DFT results

Formula & Space group & Case & Theory & Remark & Formation energy E$_f$ [eV] \\
\hline
YScIn$_2$N$_4$ & I4/mmm & neutral F$_\text{i}$, 32-atom host supercell, chemical potentials taken from the elemental phases & HSE06 & doubtful: it includes the strain energy of another functional's geometry & 0.03 \\
Sr$_2$Pd$_4$CuGe$_3$ & P$\bar{4}$m2 & neutral V$_\text{Pd}$ (site 2 of 3), 30-atom host supercell, chemical potentials taken from the elemental phases & r2SCAN & - & 1.56 \\
HfFeIn$_5$ & Pmmm & neutral Hf$_\text{Fe}$, 28-atom host supercell, chemical potentials taken from the elemental phases & PBEsol & - & 1.09 \\
AlAsSe$_3$ & C2/m & neutral Al$_\text{As}$, 30-atom host supercell, chemical potentials taken from the elemental phases & r²SCAN+D3(BJ) & - & -1.64 \\
Ti$_2$Ru$_3$Ir$_3$Al$_4$ & Imm2 & neutral V$_\text{Ru}$ (site 2 of 3), 24-atom host supercell, chemical potentials taken from the elemental phases & PBEsol & - & 2.19 \\
YSc$_3$Al$_4$N$_8$ & Cm & neutral V$_\text{Sc}$ (site 3 of 3), 64-atom host supercell, chemical potentials taken from the elemental phases & HSE06 & doubtful: it includes the strain energy of another functional's geometry & 10.55 \\
SrLa$_2$P$_2$N$_6$ & P$\bar{1}$ & neutral V$_\text{N}$ (site 3 of 3), 33-atom host supercell, chemical potentials taken from the elemental phases & vdW-DF-C09 & doubtful: it includes the strain energy of another functional's geometry & 2.71 \\
CdZn$_2$SeTe$_2$ & C222 & neutral Se$_\text{Te}$, 24-atom host supercell, chemical potentials taken from the elemental phases & r2SCAN & - & -0.45 \\